Computed values

When Er2H2I3Cl (space group P3m1) is calculated with r2SCAN+rVV10 shifted to the HSE06 gap (remark: 4f levels left out), the absorption threshold for vertical transitions at α = 1 μm⁻¹ is 4.19 eV, the computed E$_{onset}$ − E$_{g}$ is 0.22 eV, the absorption threshold for vertical transitions at α = 10 μm⁻¹ is 4.39 eV, the direct contribution to the absorption coefficient at 589 nm is 0.00 per μm and the ideal PCE at 0.5 μm absorber thickness (direct transitions only) is 0.0 %.